Calculated properties

| Formula | Space group | Case | Method | Remark | Result |
|---|---|---|---|---|---|
| Al2AsSb | C2/m | silicon substitutional on antimony (SiSb), 1 in 18 | LDA | - | density of states within about 0.4 eV of the Fermi level 0.380 states/eV per atom |
| A15 Mo3Al | Pm-3n | niobium substitutional on aluminum (NbAl), 1 in 8 | GGA-PBEsol | - | density of states within about 0.4 eV of the Fermi level 0.491 states/eV per atom |
| BaPd3Ga2 | P6/mmm | - | rev-vdW-DF2 | - | density of states within about 0.4 eV of the Fermi level 0.332 states/eV per atom |
| Co2NiPd11Sb2 | I4/mmm | - | GGA-PBEsol | - | density of states within about 0.4 eV of the Fermi level 1.083 states/eV per atom; spin polarisation near the Fermi level -51.78 %; largest spin moment on one atom 2.093 μB; energy of mixing from CoNi6Sb and CoPd6Sb in the P4/mmm structure 1.191 meV/atom |
| Sr2AgZn4Ga3 | P-4m2 | neutral silver on the zinc site (AgZn) (site 3 of 3), 30-atom cell | GAM | - | density of states within about 0.4 eV of the Fermi level 0.438 states/eV per atom |
| Pt2Ag3 | P2/m | neutral silver vacancy (VAg) (site 3 of 3), 30-atom cell | GGA-PBEsol | - | density of states within about 0.4 eV of the Fermi level 0.530 states/eV per atom |
| BaAu3Si | P21/m | - | N12 | - | density of states within about 0.4 eV of the Fermi level 0.372 states/eV per atom |
| TiAgAuGa | P4/nmm | - | HSE | - | density of states within about 0.4 eV of the Fermi level 0.405 states/eV per atom; spin polarisation near the Fermi level 6.76 %; largest spin moment on one atom 1.037 μB; energy of mixing from TiAu2Ga and TiAg2Ga in the P4/mmm structure -16.83 meV/atom |
| MgGa5 | C2/m | neutral magnesium vacancy (VMg), 36-atom cell | HISS | - | density of states within about 0.4 eV of the Fermi level 0.309 states/eV per atom |
| MgHf2C | R-3m | - | LDA | - | density of states within about 0.4 eV of the Fermi level 0.472 states/eV per atom |
| Cr5WOs2S8 | P1 | - | r²SCAN+rVV10 | - | density of states within about 0.4 eV of the Fermi level 0.461 states/eV per atom |
| Ag3SiTe4 | I-42m | gallium substitutional on silicon (GaSi), 1 in 5 | r²SCAN | - | density of states within about 0.4 eV of the Fermi level 0.505 states/eV per atom |
| YRh3Sn2 | P6mm | neutral rhodium vacancy (VRh), 36-atom cell | GGA-PBEsol | - | density of states within about 0.4 eV of the Fermi level 0.360 states/eV per atom |
| Hf3Ta2AlC2 | Cm | - | GGA-PBEsol | - | density of states within about 0.4 eV of the Fermi level 0.570 states/eV per atom |
| USbBi | P4/nmm | - | LDA | - | density of states within about 0.4 eV of the Fermi level 2.282 states/eV per atom; largest spin moment on one atom 1.866 μB |
| NbMo5PtAg | Pmm2 | neutral molybdenum on the silver site (MoAg), 32-atom cell | SOGGA11 | - | density of states within about 0.4 eV of the Fermi level 0.944 states/eV per atom |
| MoWPt4 | P6/mmm | - | rMS-RPBEl | - | density of states within about 0.4 eV of the Fermi level 0.753 states/eV per atom |
| ScHf2Pt9 | P4/mmm | - | r²SCAN | doubtful | density of states within about 0.4 eV of the Fermi level 0.356 states/eV per atom |
| Yb2CdS4 | I41/amd | neutral sulfur vacancy (VS), 28-atom cell | GGA-PBEsol | doubtful: the average over energy may be far from the value at the Fermi level itself, and can even change the other way | density of states within about 0.4 eV of the Fermi level 3.981 states/eV per atom |
| Sr2Ag4Zn3In | P-4m2 | - | r²SCAN | - | density of states within about 0.4 eV of the Fermi level 0.449 states/eV per atom |
| Ti6N5 | C2/m | neutral N vacancy (site 1 of 3), 33-atom cell | LDA | - | density of states within about 0.4 eV of the Fermi level 0.432 states/eV per atom |
| TiTa2NiSi4 | Pmm2 | - | r²SCAN | doubtful: it relaxed to a cell whose proportions differ from the given one's by over 8% | density of states within about 0.4 eV of the Fermi level 0.489 states/eV per atom |
| ZrSn2Te2Se4 | Cm | - | rev-vdW-DF2 | - | density of states within about 0.4 eV of the Fermi level 0.348 states/eV per atom |
| Ca2AuAg | Fm-3m | Pb substituting for Au, 1 in 8 | GGA-PBEsol | - | density of states within about 0.4 eV of the Fermi level 0.576 states/eV per atom |